According to PBEsol, PdIrSi2 (space group P21/m, monoclinic) has an elastic-constant Debye temperature T_D of 399.1 K.
At the r2SCAN level, Al3Ga2P5 (space group Imm2) shows an elastic-constant Debye temperature T_D of 510.4 K.